Compound, Symmetry, Method, Remark, "Energy of mixing ΔE_mix (reference states: BaHN and CaHN, both in space group I4mm) [meV/atom]"
BaCaH₂N₂, "I4₁md, no. 109", PBE0, doubtful: it includes the strain energy of another functional's geometry, 62.24